At the MACE-MPA-0 (machine-learned potential) level, a (101)-oriented tetragonal Mn2Pd3 surface [I4/mmm] (9.0-Å-thick slab) (remark: not the ground state) shows a surface energy of 1.7 J/m².